Formula	Space group	Case	Method	Remark	Result	experiment
SnZnNi6	P-6m2, #187	neutral Zn antisite on the Ni site (site 2 of 2), calculated in a cell of 24 atoms	GGA-PBEsol	doubtful	net spin magnetic moment per cell 0.000 Bohr magnetons	-
Pb3Y6GeSi4	P1, #1	-	PET-OMAD-S (machine-learned potential)	-	formation energy -0.6 eV atom⁻¹	-
HfTlSe2Cl	P21/m, #11	(010) facet, 11.3 Å slab	r²SCAN	-	electron affinity 3.8 eV	-
Al3Ni3PtCo	Pm, #6	neutral Al-site vacancy (site 2 of 3), calculated in a cell of 24 atoms	r²SCAN	-	DOS within ~0.4 eV of EF 0.690 states/eV per atom	-
AuAsS	Pca21, #29	-	r²SCAN+D3(BJ)	-	atomic volume 22 Å³ per atom	-
NiSeS	-	N dopant on a S site in a sheet, dopant: N, 25%	SCAN+rVV10	-	electron work function 5.2 eV	-
Al4GaBa2Si3	P-4m2, #115	neutral Ga antisite on the Si site (4-fold site), calculated in a cell of 40 atoms	r²SCAN+SOC	doubtful	DOS within ~0.4 eV of EF 0.295 states/eV per atom	-
W2Mo2RuRhCo10	Imm2	-	vdW-DF2	-	DOS within ~0.4 eV of EF 0.883 states/eV per atom; spin polarisation in the vicinity of the Fermi level -0.45 %; maximum spin magnetic moment on a single atom 0.348 Bohr magnetons	-
InLa3Mg2	C2/m, #12	Ge dopant on an In site, 1 in every 4 substituted	LDA	doubtful: it includes the strain energy of another functional's geometry	substitution energy E_sub -0.4 eV	-
CaGeSeO6	P312	(11-20) surface, 9.8 Å film	rVV10	-	E_vac − E_VBM 7.3 eV	-
NaGeBiTe3	P3m1, #156	(11-20) facet, 6.5 Å slab	GGA-PBEsol	-	electron affinity 4.1 eV	-
Ga2PtCa	-	(010)-cut slab, around 10 angstroms thick, outermost calcium swapped out for europium	PBEsol+SOC	-	electron work function 2.8 eV	-
ZnCdMg2Se4	I-42m, #121	(100) facet, 8.9 Å slab	HSE06	-	mean NN distance 2.443 Å; film thickness (nucleus to nucleus) 9.363 Å; shortest interatomic distance 2.328 Å	-
6R-TaS2	-	Na dopant on a Ta site (site 2 of 2), 1 in every 8 substituted	HSE06	-	DOS within ~0.4 eV of EF 0.398 states/eV per atom	-
Ag7Au3	C2/m, #12	(001) facet, 14.3 Å slab	HSE06	-	electron work function 4.3 eV	-
AgPdZr	P63/mmc, #194	-	HSE06	-	computed energy band gap 0.0 eV	-
W3Ti2C2N3	P3m1, #156	neutral W-site vacancy (site 2 of 3), calculated in a cell of 40 atoms	BLYP	-	DOS within ~0.4 eV of EF 0.409 states/eV per atom; maximum spin magnetic moment on a single atom 0.003 Bohr magnetons	-
GaInAg2Se2Te2	C2, #5	(100) facet, 6.2 Å slab	HSE06	doubtful: the cells may differ in a second way, such as a distortion that only some of them made, so their differences needn't come from the stated change	computed energy band gap 1.6 eV	-
In4NPAs2	P-42m, #111	Si dopant on an As site, 1 in every 8 substituted	r²SCAN	-	DOS within ~0.4 eV of EF 0.187 states/eV per atom	-
Rb	I4/mmm	(001) surface, 5.3 Å film	LDA+SOC	-	electron work function 2.1 eV	Rb (bcc, Im-3m): work function 2.16 eV (polycrystal, photoelectric)
Mg2Cd2STe3	Cm, #8	-	r²SCAN	-	atomic volume 32 Å³ per atom	-
NbAlO4	P2/c, #13	(001) facet, 7.3 Å slab	HSE06	-	computed minimum direct band gap 4.277 eV	-
CaGeO3	C2/c, #15	(001) facet, 8.0 Å slab	HSE06	-	computed energy band gap 3.7 eV	-
MoZr2Si2	P4/mbm, #127	neutral Zr-site vacancy, relative to the pure elements, supercell of 30 atoms	SevenNet-0 (machine-learned potential)	-	E_form 3.5 eV	-